Cu3Au-type Ni3Pt, magnetic ordering: ferromagnetic by DFT-PBEsol -> magnetic moment 0.62 μB/atom [experiment: Ni3Pt (Cu3Au type (L1_2), ordered, Pm-3m): saturation moment per atom = 0.38 μB (annealed, ordered; extrapolated to 0 K)]
N3Nb2Ta [I4/mmm], lattice parameters set to Nb2VN3 values by DFT-PBEsol -> density of states within about 0.2 eV of the Fermi level 0.413 states/eV per atom
AgO3RbSn2 [R-3m] by rSCAN -> hole mass (harmonic mean over directions) 0.251 m_e
Al4V5 [I4/mmm] by MACE-MPA-0 (machine-learned potential) -> formation energy -0.15 eV/atom
TaMnIrRh [I-4m2] by DFT-PBEsol -> formation energy -0.42 eV/atom
CrHf5N6 [C2/m] by DFT-r2SCAN (remark: not the ground state) -> density of states within about 0.4 eV of the Fermi level 0.340 states/eV per atom, spin polarisation near the Fermi level 12.35 %, largest spin moment on one atom 2.381 μB
Ca4CdNi4 [C2/m], lattice parameters set to Ca4Ni4Ga values by DFT-PBEsol -> density of states within about 0.2 eV of the Fermi level 0.494 states/eV per atom
In3Mo2O12W [C2/m] by DFT-PBEsol -> volume 12.0 Å³/atom
NiOsZr6 [I4/mmm] by WC -> density of states within about 0.2 eV of the Fermi level 1.000 states/eV per atom
In4Ni3PdSr4 [Pm], -1% isotropic strain within the (010) plane by DFT-PBEsol (remark: doubtful) -> energy relative to the unstrained cell 1.301 meV/atom
C4SiTa2Zr4 [C2/m], P = 2 GPa by DFT-PBEsol -> volume 14.1 Å³/atom
C6N4 [P21/c] by rev-vdW-DF2 -> theoretical smallest direct gap 2.046 eV
TaCoPtAl5 [Pmm2] by SOGGA11 -> formation energy -0.50 eV/atom
CoCuRu2Ta4 [Amm2] by PBEsol+DMFT -> largest lasting moment of a d shell in the paramagnet 0.935 μB, largest instantaneous moment of a d shell 1.614 μB, mass enhancement of the quasiparticles 1.757
Ag2MgSnTe4 [Ama2] by DFT-PBEsol -> energy relative to the I-4 order 4.104 meV/atom
N5WZr4 [R-3m] by MACE-MPA-0 (machine-learned potential) -> volume 11.9 Å³/atom
ordered LuMo0.5W0.5N3 [R3] by r2SCAN+rVV10 -> median energy of the optical transitions 3.930 eV
TaS2 [P21/c] by DFT-r2SCAN -> mean distance from the S site to its 3 nearest neighbours 2.471 Å
ordered Hf0.5Zr0.5NiSi2 [P4mm], P = 4 GPa by DFT-r2SCAN -> change in volume -2.612 %
Ag2BaNb2O7 [I4/mmm] by DFT-r2SCAN -> electron effective mass 0.53 m_e
C6H10Cl4N4Sn [P-1] by HSE06+D3 -> longest distance from H to its first shell of neighbours 1.079 Å
Ce2Cl5O2 [Cmmm], -0.75% isotropic strain within the (010) plane by DFT-r2SCAN -> lattice constant a 8.441 Å, lattice constant b 13.97 Å, lattice constant c 4.087 Å, density 3.372 g/cm³, mean distance to the nearest neighbour 2.462 Å, shortest distance from Cl to its first shell of neighbours 2.777 Å
AsCaMgPSr [Cmc21], +3.6% (100) biaxial strain, out-of-plane dimension fixed by PBEsol+D3(BJ) -> hole mass (harmonic mean over directions) 0.390 m_e
Ag3AuIn8 [Ibam] by HSE12 -> density of states within about 0.4 eV of the Fermi level 0.301 states/eV per atom